Calculated properties

When the reaction PH3(g) → PH2* + H* (dissociative adsorption) at two bonded surface atoms (bare C and bare C) on otherwise H-passivated C(110) diamond surface (1.07 nm² cell) is calculated with r2SCAN+rVV10, the new P-C bond length in the product is 1.94 angstrom and the new H-C bond length in the product is 1.09 angstrom.